| crystal | symmetry | system | theory | remark | surface energy [J/m²] |
|---|---|---|---|---|---|
| Ag₂NiSn | P4/nmm, no. 129 | (100) surface, 6.3 Å thick | WC | doubtful: it includes the strain energy of another functional's geometry | 1.14 |
| palladium diantimonide (PdSb₂) | Pa3̄, no. 205 | (001) surface, 9.7 Å thick | DFT-PBEsol | doubtful: the cells may differ in a second way, such as a distortion that only some of them made, so their differences needn't come from the stated change | 0.69 |